r²SCAN+U gives Bi₄Mn₃ScO₁₂ (C2) a net spin moment of 0.6 μB/atom.

r²SCAN+U gives NiAmAtO₆ (P312) a net spin moment of 0.7 μB/atom.

r2SCAN gives Sc₅Co₄Ni (P4/mmm) a net spin moment of 0.1 μB/atom.

r2SCAN predicts that La₂MgCoSn (P4/mmm) has a net spin moment of 0.0 μB/atom.

r2SCAN gives Chevrel-phase CeMo6Se8 (R-3) a net spin moment of 0.0 μB/atom.

r²SCAN+rVV10 gives Eu2OI2 (Ibam) a net spin moment of 2.8 μB/atom.

r2SCAN gives Zr₂RhIn (P4/mmm) a net spin moment of 0.0 μB/atom.

r²SCAN+U predicts that TiVO₄ (C2) has a net spin moment of 0.2 μB/atom.

r²SCAN+U+rVV10 predicts that Rb₂LiMnCl₆ (P3̄m1) has a net spin moment of 0.4 μB/atom.

r²SCAN+U gives Cs₃K₂VF₉ (C2/m) a net spin moment of 0.1 μB/atom.

r2SCAN predicts that NbV₂Sb (Ama2) has a net spin moment of 0.0 μB/atom.

r²SCAN+rVV10 gives RbCeMgTe₃ (Cmcm) a net spin moment of 0.0 μB/atom.